Ti2GeSi3 [Pmmn] by r²SCAN -> 0 K compliance matrix element S<sub>11</sub> 4.41 1/TPa, 0 K compliance matrix element S<sub>22</sub> 3.89 1/TPa, 0 K compliance matrix element S<sub>33</sub> 6.51 1/TPa, 0 K compliance matrix element S<sub>12</sub> -1.14 1/TPa, 0 K compliance matrix element S<sub>13</sub> -1.12 1/TPa, 0 K compliance matrix element S<sub>23</sub> -1.01 1/TPa
MnPZr [No. 62] by r²SCAN -> 0 K compliance matrix element S<sub>11</sub> 4.37 1/TPa, 0 K compliance matrix element S<sub>22</sub> 4.86 1/TPa, 0 K compliance matrix element S<sub>33</sub> 4.60 1/TPa, 0 K compliance matrix element S<sub>12</sub> -1.71 1/TPa, 0 K compliance matrix element S<sub>13</sub> -0.52 1/TPa, 0 K compliance matrix element S<sub>23</sub> -1.23 1/TPa
ilmenite-type NiMnO3 [R-3] by r²SCAN+U -> combined compliance S11 + S12 (0 K) 2.55 1/TPa, 0 K compliance matrix element S<sub>13</sub> -1.06 1/TPa, 0 K compliance matrix element S<sub>33</sub> 4.19 1/TPa
BaO<sub>7</sub>SrTa<sub>2</sub> [No. 71] by r²SCAN -> 0 K compliance matrix element S<sub>11</sub> 3.48 1/TPa, 0 K compliance matrix element S<sub>22</sub> 3.21 1/TPa, 0 K compliance matrix element S<sub>33</sub> 7.87 1/TPa, 0 K compliance matrix element S<sub>12</sub> -0.49 1/TPa, 0 K compliance matrix element S<sub>13</sub> -1.55 1/TPa, 0 K compliance matrix element S<sub>23</sub> -1.02 1/TPa
HoNiC₂ [Amm2, orthorhombic] by r²SCAN -> 0 K compliance matrix element S<sub>11</sub> 4.98 1/TPa, 0 K compliance matrix element S<sub>22</sub> 3.10 1/TPa, 0 K compliance matrix element S<sub>33</sub> 3.88 1/TPa, 0 K compliance matrix element S<sub>12</sub> -0.43 1/TPa, 0 K compliance matrix element S<sub>13</sub> -1.02 1/TPa, 0 K compliance matrix element S<sub>23</sub> -1.38 1/TPa
r-BS by r²SCAN+rVV10 -> combined compliance S11 + S12 (0 K) 2.90 1/TPa, 0 K compliance matrix element S<sub>13</sub> -0.57 1/TPa, 0 K compliance matrix element S<sub>33</sub> 28.5 1/TPa
AgGaSSe [No. 24] by r²SCAN -> 0 K compliance matrix element S<sub>11</sub> 29.8 1/TPa, 0 K compliance matrix element S<sub>22</sub> 25.4 1/TPa, 0 K compliance matrix element S<sub>33</sub> 34.0 1/TPa, 0 K compliance matrix element S<sub>12</sub> -9.20 1/TPa, 0 K compliance matrix element S<sub>13</sub> -13.9 1/TPa, 0 K compliance matrix element S<sub>23</sub> -13.1 1/TPa
rutile O<sub>2</sub>Pb by r²SCAN -> combined compliance S11 + S12 (0 K) 6.60 1/TPa, 0 K compliance matrix element S<sub>13</sub> -2.99 1/TPa, 0 K compliance matrix element S<sub>33</sub> 6.41 1/TPa